| Formula | Symmetry | Method | Remark | Mixing enthalpy with respect to F-43m MgCdIn$_{4}$S$_{8}$ and F-43m MgCdAl$_{4}$S$_{8}$ [meV atom⁻¹] |
|---|---|---|---|---|
| MgCdAl$_{2}$In$_{2}$S$_{8}$ | Imm2 | DFT (PBE) | - | 17.20 |
| MgCdAlIn$_{3}$S$_{8}$ | R3m | LAK | doubtful: it includes the strain energy of another functional's geometry | 16.89 |